| Formula | Symmetry | Functional | Birefringence Δn | Refractive index n |
|---|---|---|---|---|
| HgBe4Te5 | I-4 | HSEsol, of the electrons alone, at long wavelengths | 0.014 | 2.763 |
| NaGeBO$_{3}$ | P6$_{3}$, #173 | HSE06, of the electrons alone, at long wavelengths | 0.142 | 1.556 |